Calculated properties

When a Bi-for-As substitution (BiAs) in ScAsS3 in Pnma (1-in-8 replacement) is calculated with DFT-LDA (remark: doubtful: it includes the strain energy of another functional's geometry), the substitution energy is -0.52 eV.